Simulation summary

Compound  Symmetry  System  Theory  Remark  Result
Ba4SbAsO  I4mm  -  r2SCAN and r2SCAN+rVV10  -  max. polar LO freq. 288 cm⁻¹
C₈H₁₆B₂CaN₄  No. 68  -  r2SCAN+rVV10  has imaginary modes; without LO-TO splitting  highest Γ-point phonon frequency 3191 cm⁻¹
Pd₂YSi₂  No. 139  -  r2SCAN  -  superconducting Tc for a Coulomb pseudopotential of 0.10 0.50 K; superconducting Tc for a Coulomb pseudopotential of 0.16 0.00 K
Ga₄MgO₇  No. 15  holes  r2SCAN + SOC  -  Seebeck coefficient (1e+18 cm⁻³ doping, 600 K) 783 μV/K; Seebeck coefficient (1e+19 cm⁻³ doping, 600 K) 585 μV/K; Seebeck coefficient (1e+20 cm⁻³ doping, 600 K) 388 μV/K; Seebeck coefficient (1e+21 cm⁻³ doping, 600 K) 199 μV/K